HfZr2N3 (10-10) [P-3m1, #164], 8.3 Å slab; PET-OMat-S (machine-learned potential); surface energy 2.29 J/m²
GeGa2Te4 [R3m, #160], sheet, 1L; rev-vdW-DF2 (remark: doubtful); work function 5.08 eV
Pb2Si4C3Ge3 [Cm, #8]; r²SCAN+D3(BJ) (remark: doubtful: it includes the strain energy of another functional's geometry); formation energy 0.42 eV per atom
BaSr3F4I4, sheet; r2SCAN (remark: doubtful); electron affinity 2.09 eV
BaCuB2O5 [C2, #5], neutral O vacancy defect (site 1 of 3), relative to the pure elements, supercell of 27 atoms; PBE; formation energy 5.33 eV
Mg2Sc [P63/mmc, #194], neutral Sc vacancy defect, 24-atom host supercell; r2SCAN; mean outward shift of the defect site's first shell of neighbours -0.017 Å; largest shift of a host atom 0.035 Å
Si2GeC [P3m1, #156]; LDA; density 3.983 g/cm³; mean distance to the nearest neighbour 2.018 Å; mean distance from C to its 4 nearest neighbours 1.993 Å; mean distance from Ge to its 4 nearest neighbours 2.281 Å
TaWN2 [P3m1], under -1.2% of biaxial strain in the (0001) plane; PBEsol; density of states within about 0.4 eV of the Fermi level 0.375 states/eV per atom
GeSi3 (11-20) [R3m, #160], H-passivated thin film, t = 9.7 Å; PBE; electron affinity 3.47 eV
In2AlSb3 (100) [I-4m2, #119], 9.1 Å slab; PBEsol; ionization potential 4.65 eV
AlB3As4 [P-43m, #215]; PBE; longitudinal speed of sound in a polycrystal 6.844 km/s; transverse speed of sound in a polycrystal 4.223 km/s; elastic Debye temperature 546.8 K
delta′-NbN [P63/mmc], neutral N interstitial, 36-atom cell; SCAN; density of states within about 0.4 eV of the Fermi level 0.179 states/eV per atom
beta-BiAsO4 (001), 8.7 Å slab; PBEsol; mean distance to the nearest neighbour 1.835 Å; distance between the film's outermost nuclei 7.577 Å; shortest distance between two atoms 1.698 Å
YScPb [I4/mmm, #139]; r2SCAN; density of states within about 0.2 eV of the Fermi level 1.177 states/eV per atom
Al3PAsSb [Cm]; PBEsol; shortest distance between two atoms 2.373 Å
GaAl2N3 [P3m1, #156]; LDA; lattice constant a 3.112 Å; lattice constant c 15.08 Å
ZnFe2HfO6 [R3], neutral O vacancy (site 2 of 2), 40-atom cell; HSEsol (remark: doubtful); calculated widest gap near the Fermi level 1.153 eV
ZrSnSe2S2 [P2/m, #10], sheet, 1L; LDA (remark: doubtful); work function 6.19 eV
WMoSe2Te2 [Pm], Sb substituting for Se (site 3 of 4), 12.5% Sb; PBE+D3(BJ); density of states within about 0.4 eV of the Fermi level 0.315 states/eV per atom
Ag, (0001) film, with a thickness of about 10 Å; PBE; work function 4.44 eV
VIr3 [I4/mmm, #139], Au-on-Ir substitution (site 2 of 2), 1-in-24 replacement; PBEsol; substitution energy 1.11 eV
ThNi2 [Fd-3m], Au substituting for Ni, 1 in 16; r²SCAN+rVV10; substitution energy 0.07 eV
VAl [P4/mmm], (110) surface, 15.1 Å film; PBE; surface energy 1.80 J/m²
LaLuO3, (11-20) film, around 8 Å in thickness, indices relative to the ordered structure's axes, outermost La exchanged for Al; SCAN; ionization potential 7.05 eV